crystal, system, method, remark, result
GaS/antimonene van der Waals heterostructure, -, HSE06 with r²SCAN's spin-orbit shift, -, calculated energy gap of the bottom layer 1.466 eV; calculated energy gap of the top layer 3.297 eV
Pn-3m Cu2O(111) with a Cmmm Nb5B6(010) overlayer, -, r²SCAN+rVV10, -, closest atomic contact across the interface 2.04 Å; interfacial dipole -0.42 eV
P63/mmc Cr2AlC(0001) on R-3m Bi4Se3(0001), -, r²SCAN+rVV10, -, work of separation (WoS) 2.66 J/m2; closest atomic contact across the interface 2.38 Å; work function of the film minus that of the substrate -0.21 eV
I41/amd HfSiO4(100) with an I41md TaP(101) overlayer, -, r²SCAN+rVV10, this method failed a lab check: work of separation, work of separation (WoS) 1.55 J/m2
Cmc21 Si2N2O(110) covered by P212121 Ag2GeO3(010), -, r²SCAN+rVV10 with HSE06 band edges, -, band offset VBM(film) − VBM(substrate) 1.06 eV; band offset CBM(film) − CBM(substrate) -4.35 eV
O in place of As at the interface of NiAl(001) on GaAs(001), 1.56×10¹⁴ per cm², HSE06, an idealized interface; the same calculation in r2SCAN failed its lab check on Si and Ge, energy for As-site substitution in the GaAs interior with respect to the main interfacial site 2.05 eV; energy to move the dopant from the main interface site to the As site in the third atomic layer of GaAs 0.75 eV; energy on the As site in the first atomic layer of GaAs relative to the main interface site 0.00 eV
P4/nmm LaSF(001) with a Fm-3m ThSe(100) overlayer, -, r²SCAN+rVV10, this method failed a lab check: work of separation, work of separation (WoS) 1.60 J/m2
NiAs on a β-Ga2O3(100) substrate, -, r²SCAN with HSE06 band edges, this method failed its lab check, electron Schottky barrier 1.33 eV; hole Schottky barrier 2.85 eV